DFT results

* ordered Ga0.5Al0.5Sb in P-4m2, point defect Zr_{Ga}, chemically ordered alloy, elemental reservoirs (Δμi = 0 for all species): hybrid DFT (HSE06) (remark: a hybrid suits this metal reservoir poorly; not checked against measurements) formation energy for EF in the middle of the band gap 1.24 eV, stable charge state q at midgap EF 1 e, formation energy in the +1 charge state with the Fermi level at the valence band maximum 0.69 eV, formation energy in the 0 charge state with the Fermi level at the valence band maximum 1.27 eV